DFT (r2SCAN) run on Ni₉Zr₂Hf (P4/mmm) (remark: metallic, and in good metals electrons carry most of the heat) finished: bulk over shear modulus = 2.39, longitudinal sound speed = 5.54 km/s, transverse sound speed = 2.87 km/s, mean sound speed = 3.21 km/s, Debye temperature = 409 K, minimum lattice thermal conductivity = 1.1 W/(m K)
r2SCAN+rVV10 run on AuKI₃ (P2₁/c) finished: bulk over shear modulus = 2.23, longitudinal sound speed = 2.04 km/s, transverse sound speed = 1.08 km/s, mean sound speed = 1.21 km/s, Debye temperature = 107 K, minimum lattice thermal conductivity = 0.21 W/(m K)
r2SCAN+U run on MnZn₂MgO₄ (I4̄2m) finished: bulk over shear modulus = 3.53, longitudinal sound speed = 6.32 km/s, transverse sound speed = 2.87 km/s, mean sound speed = 3.23 km/s, Debye temperature = 418 K, minimum lattice thermal conductivity = 1.3 W/(m K)
r2SCAN+U run on SnSc₂MnO₆ (R3) finished: bulk over shear modulus = 2.40, longitudinal sound speed = 7.36 km/s, transverse sound speed = 3.81 km/s, mean sound speed = 4.27 km/s, Debye temperature = 557 K, minimum lattice thermal conductivity = 1.6 W/(m K)
DFT (r2SCAN) run on Pr3Sb5O12 (I-43m) finished: bulk over shear modulus = 1.50, longitudinal sound speed = 4.43 km/s, transverse sound speed = 2.63 km/s, mean sound speed = 2.91 km/s, Debye temperature = 336 K, minimum lattice thermal conductivity = 0.81 W/(m K)
DFT (r2SCAN) run on InAuAg₂Ba (Imm2) (remark: metallic, and in good metals electrons carry most of the heat) finished: bulk over shear modulus = 3.80, longitudinal sound speed = 2.97 km/s, transverse sound speed = 1.31 km/s, mean sound speed = 1.48 km/s, Debye temperature = 150 K, minimum lattice thermal conductivity = 0.36 W/(m K)
DFT (r2SCAN) run on In₅Zr₆Hf (P2/m) (remark: metallic, and in good metals electrons carry most of the heat) finished: bulk over shear modulus = 2.46, longitudinal sound speed = 4.36 km/s, transverse sound speed = 2.24 km/s, mean sound speed = 2.50 km/s, Debye temperature = 266 K, minimum lattice thermal conductivity = 0.62 W/(m K)
DFT (r2SCAN) run on La2AgAl6Si4 (R-3m) (remark: metallic, and in good metals electrons carry most of the heat) finished: bulk over shear modulus = 1.76, longitudinal sound speed = 5.99 km/s, transverse sound speed = 3.41 km/s, mean sound speed = 3.79 km/s, Debye temperature = 409 K, minimum lattice thermal conductivity = 0.94 W/(m K)
DFT (r2SCAN) run on Pd₂Nb (I4/mmm) (remark: metallic, and in good metals electrons carry most of the heat) finished: bulk over shear modulus = 4.19, longitudinal sound speed = 5.09 km/s, transverse sound speed = 2.16 km/s, mean sound speed = 2.45 km/s, Debye temperature = 290 K, minimum lattice thermal conductivity = 0.83 W/(m K)
DFT (r2SCAN) run on Na₃K₂P₃O₁₀ (C2/c) finished: bulk over shear modulus = 1.68, longitudinal sound speed = 5.39 km/s, transverse sound speed = 3.10 km/s, mean sound speed = 3.45 km/s, Debye temperature = 425 K, minimum lattice thermal conductivity = 1.1 W/(m K)
r2SCAN+rVV10 run on CsSbS₂ (P2₁/c) finished: bulk over shear modulus = 2.11, longitudinal sound speed = 2.86 km/s, transverse sound speed = 1.54 km/s, mean sound speed = 1.72 km/s, Debye temperature = 161 K, minimum lattice thermal conductivity = 0.33 W/(m K)
DFT (r2SCAN) run on Pt₄NiV (Cmmm) (remark: metallic, and in good metals electrons carry most of the heat) finished: bulk over shear modulus = 2.71, longitudinal sound speed = 4.63 km/s, transverse sound speed = 2.30 km/s, mean sound speed = 2.58 km/s, Debye temperature = 318 K, minimum lattice thermal conductivity = 0.88 W/(m K)